First-principles data

Compound & Space group & System & Theory & Orientationally averaged κph at T = 300 K from the BTE with HSE06 force constants [W/m-K] & κL along the lowest-κ direction at 300 K (HSE06, BTE) [W/m-K] & κph anisotropy ratio (max/min, 300 K, HSE06-BTE) & Mean relative phonon linewidth at 300 K (BTE, HSE06) [%] & Ratio of coherences' conductivity κC to total lattice thermal conductivity at 300 K (Boltzmann equation, HSE06) [%] \\
\hline
InOBr & Pmmn & temperature: 300 & Boltzmann equation in the hybrid HSE06+D3 & 5.12 & 0.81 & 9.04 & 2.54 & 1.60 \\